Calculated properties

Se on Si's site near the interface of pseudomorphic Si0.75Ge0.25 on Si(001), 2.0 Å into the Si from interface 1, at a site bonded to 4 Si | HSE (remark: one site in one model) | net spin magnetic moment in charge state +1 1 μ_B | nearest-neighbour distance of the Se atom (Se–Si), q = +1 2.508 Å | IAO charge of the Se atom, charge state +1 0.00 e | largest atomic Hirshfeld spin population, on Si, charge state +1 0.13 μ_B
third transition state in the aqueous cleavage of the Si-N bond of Si(NH2)2-NH in the ring Si(NH2)2NH(SiH2NH)3 (a cluster model of silicon nitride) by water, 3 further explicit waters, in pure water, associative path; at this point: H transfer | ωB97M-V/SMD//B3LYP-D4 | Wiberg index of the scissile Si–N bond to the leaving group 0.39 | central Si atomic charge (IAO) 1.72 e | partial charge on the leaving nitrogen from intrinsic atomic orbital analysis -0.94 e
In-Ga-Zn oxide (amorphous, 3:2:1 metal atomic ratio), O atom (bonded to 1 In and 2 Ga; 2.99 Å from the defect) at an O vacancy holding two H (charge 0; as two H on metals; the missing O was bonded to 1 In and 2 Ga; nearest metals Ga at 2.1 Å, In at 2.1 Å, Ga at 2.4 Å, Ga at 3.2 Å and In at 3.7 Å) | r²SCAN (remark: such values missed their lab check; a learned potential made the glass) | ¹⁷O quadrupole coupling C_Q (eQV_zz/h) 5.22 MHz | EFG asymmetry parameter η 0.58
α-germanium, interstitial Ti (Tiᵢ), at the measured lattice, charge +2, spin 1, about C3v symmetry, nucleus: Ge with 4 Ge at 2.44 to 2.45 Å, 6.18 Å from the atom with the most spin, mean of 3 alike | HSE (remark: the isotropic part lacks core polarization) | ⁷³Ge isotropic HF parameter a -1.31 MHz | anisotropic ⁷³Ge hyperfine coupling constant b (A∥ = a + 2b) -0.06 MHz
a-Y₂Si₂O₇, one Kr atom, most favorable site in one cell, center to nearest glass atom 2.44 Å before insertion, shortest contact after insertion 2.82 Å for Kr–O, no thermal motion | r2SCAN+rVV10 (remark: a learned potential made the glass; bonds of the glass change) | guest harm. vib. freq. (highest, glass fixed) 150 cm^-1 | 2nd highest harmonic eigenfrequency of the guest with the glass immobilised 120 cm^-1 | 3rd highest harmonic vibrational wavenumber of the guest in the rigid glass 90 cm^-1
the reaction Ru(CH2CHCHCH2)(PhEt)* + O* → Ru(CH2CHCHCH)(PhEt)* + OH* on Ru(0001) precovered with 7.5 O per nm², 1.59 nm² cell, PhEt: ethylbenzene | rev-vdW-DF2 (remark: this method missed its lab check on clean surfaces' barriers; the barrier may be far too high, as the path may not begin at the reactant's lowest pose; the clean surface's cell may differ in width) | transition-state destabilization relative to the clean surface, both energies referenced to the gas (positive = less stable) 2.02 eV
MgAl2O4 in Fd-3m, cleavage on the (111) plane, spinel structure, cut between atomic planes 0.58 Å apart, with Mg outermost on one side and Al on the other | r²SCAN | traction at a rigid opening displacement of 1.4 Å 31.8 GPa | traction at a rigid opening displacement of 1.9 Å 7.41 GPa | traction at a rigid opening displacement of 2.6 Å 3.22 GPa | traction at a rigid opening displacement of 3.6 Å 0.54 GPa
AlN(0001) at 3 F per 4 top-layer Al, in which 2.0 N atoms per nm² have each been replaced by 3 F, reaction N(surface) + 3/2 F2(g) → 3 F(surface) + 1/2 N2(g), 1.00 nm^2 surface supercell | r2SCAN+rVV10 (remark: not checked against measurements; a rebuilt layer, which a real surface needn't reach; the polar slab has an unscreened field) | integral reaction energy at this coverage, averaged from zero coverage -12.15 eV
cubic NbC (columbium carbide) in No. 225, shear plane (110), shear direction [11̄0], remaining stresses zero | RPBE (remark: past the first instability in r2SCAN) | true shear stress at a shear strain of 10.5% 23.9 GPa | true shear stress at a shear strain of 14% 29.1 GPa | true shear stress at a shear strain of 17.5% 32.1 GPa | true shear stress at a shear strain of 21% 33.0 GPa | true shear stress at a shear strain of 24.5% 32.2 GPa
gaseous InMe2(iPr-amd), name: (N,N'-diisopropylacetamidinato)dimethylindium | G0W0@ωB97X-D3(BJ)//ωB97X-D3(BJ) (remark: not checked against measurements) | EB of occupied level 20 (numbered from the HOMO, degenerate levels grouped) 18.7 eV | EB of occupied level 21 (numbered from the HOMO, degenerate levels grouped) 20.1 eV | EB of occupied level 22 (numbered from the HOMO, degenerate levels grouped) 21.0 eV | EB of occupied level 23 (numbered from the HOMO, degenerate levels grouped) 22.3 eV | EB of occupied level 24 (numbered from the HOMO, degenerate levels grouped) 22.9 eV | EB of occupied level 25 (numbered from the HOMO, degenerate levels grouped) 23.0 eV
In-Ga-Zn oxide (amorphous, 1:3:6 metal atomic ratio), Zn atom (bonded to 4 O at 1.91 to 2.01 Å), defect-free quenched configuration #7 | r²SCAN (remark: such values missed their lab check; a learned potential made the glass) | C_Q(⁶⁷Zn) -15.4 MHz | EFG asymmetry parameter η 0.79
PF₂* on Al-terminated NiAl(100) | rev-vdW-DF2 (remark: an adsorbate has partly split) | Bader charge on the adsorbate (net) -2.13 e | adsorption-induced work function change at a coverage of one adsorbate per 1.0 nm² 0.34 eV | ω_max of the adsorbate (harmonic) 460 cm^-1
α-quartz SiO₂(0001) surface with a geminal silanol density of 9.7 nm⁻², ordered monolayer of the silanetriol C7H10O3Si (O-H* + R-Si(OH)3 → O-Si(OH)2R* + H2O, R = benzyl), molecules packed at 3.25 per nm², 2 to a cell | rev-vdW-DF2 (remark: this kind of calculation missed its lab check; such tilts were far too large; the silanes aren't cross-linked) | average chain tilt angle with respect to the surface normal 40.5 degrees
amorphous In₂O₃, In atom (bonded to 6 O at 2.14 to 2.45 Å), defect-free quenched configuration #5 | r²SCAN (remark: such values missed their lab check, which had only other elements; a learned potential made the glass) | ¹¹⁵In C_Q 255 MHz | EFG asymmetry parameter η 0.38
clean Al(111), ordered monolayer of the carboxylic acid C7H5F9O2 (R-COOH → RCOO* + ½ H2, R = 1H,1H,2H,2H-perfluorohexyl) | rev-vdW-DF2 (remark: not checked against measurements; a thicker slab binds a little more weakly; a small difference, which magnifies errors) | differential reaction energy per molecule from 2.42 to 2.90 molecules/nm² (negative = favorable) -2.2 eV | differential reaction energy per molecule from 2.90 to 3.63 molecules/nm² (negative = favorable) -2.4 eV
reaction Ir(EtCp)(chd)* → Ir(chd)* + (EtCp)* on Ir(111) precovered with 3.7 NH per nm², 1.61 nm² cell, chd: 1,3-cyclohexadiene | harmonic transition-state theory on optB88-vdW//rev-vdW-DF2 (remark: the same calculation in rev-vdW-DF2 missed its lab check on clean surfaces' barriers; the layer has a lower arrangement that the search missed; the search may have missed a lower arrangement of the layer; any barrier to entering the layer is left out; DFT didn't follow the whole path; the saddle is mainly another motion than the bond's breaking; may be too fast, as any rise to the separated fragments isn't counted) | log₁₀ of the reaction probability per gas-surface collision at 300 °C, without blocking by the layer -6.0
[Te(C₃H₃O₄)(OH)₃(H₂O)] in water, square pyramidal, singlet, ligand bound by 1 carboxyl O, protonated at carboxyl O; ligand, in any protonation state: malonate | ωB97M-V/SMD//B3LYP-D4 with 12 explicit outer waters | sum of IAO charges on the outer-shell water molecules 0.00 e
ZrC in Fm-3m, F trapped at a vacancy of C, F next to 6 Zr, including the vacancy's formation, F taken from HF with release of H2, removed C referred to the pure element | RPBE on rescaled r2SCAN geometries (remark: not checked against measurements) | heat of solution without zero-point correction -0.61 eV | ΔE_sol (with r2SCAN ZPE correction) -0.67 eV
decomposition of surface-bound MoOF₄ to surface-bound MoF₄ and O on Mo(110) with 14.3 coadsorbed Al atoms per nm², cell cross-section 1.12 nm^2 | optB88-vdW//rev-vdW-DF2 (remark: the same calculation in rev-vdW-DF2 missed its lab check on clean surfaces' barriers; an adsorbed state may be short-lived; it may split as it lands; the barrier may be far too high, as the path may not begin at the reactant's lowest pose; the barrier may be far too high, as the top wasn't joined to the reactant; no saddle, as the path falls straight to the products) | proposed-path barrier height above the adsorbed initial state 0.38 eV
gas-phase dissociative ionization e⁻ + PMe2(NiPr2) → PMe2⁺ + NiPr2 + 2 e⁻ | ωB97M-V//ωB97X-D3(BJ) (remark: not checked against measurements) | Eth (thermochemical, 0 K) 10.74 eV
pristine α-Al₂O₃(11̄02), etch step *AlBr + HBr(g) → *AlBr-Br + H (on 1 O), where Br is shared with Al (HBr splitting its H-Br bond; once the site has reacted with 1 HBr), supercell cross-section 1.22 nm² | rev-vdW-DF2//r2SCAN+rVV10 (remark: not checked against measurements) | adsorption energy ΔE_ads of the unreacted species (more negative = more strongly bound) -0.62 eV | E(product) − E(separated reactants) -0.50 eV
NH₃* → NH₂* + H* on Si/Ti-terminated Ti₅Si₃(0001) | r2SCAN+rVV10//rev-vdW-DF2 (remark: not checked against measurements; run without spin, with rev-vdW-DF2's change with spin added; the program warned about an electronic state) | ΔE of reaction with adsorbates at infinite separation -1.74 eV
BN in F-43m, interstitial Pt, in the lowest form on its migration path | HSE (remark: not checked against measurements) | lowest principal value of the force dipole tensor at defect charge q = 0 (positive when it dilates the crystal) 47.5 eV | median of the three elastic dipole tensor eigenvalues for the defect with charge 0 (positive when the crystal tends to expand) 49.9 eV | maximum eigenvalue of the elastic dipole tensor Pij for q = 0 (positive = expansive) 81.8 eV
gaseous SiMe3(vinyl), name: vinyltrimethylsilane | G0W0@ωB97X-D3(BJ)//ωB97X-D3(BJ) | EB of occupied level 7 (numbered from the HOMO, degenerate levels grouped) 14.7 eV | EB of occupied level 8 (numbered from the HOMO, degenerate levels grouped) 15.2 eV | EB of occupied level 9 (numbered from the HOMO, degenerate levels grouped) 16.2 eV | EB of occupied level 10 (numbered from the HOMO, degenerate levels grouped) 18.9 eV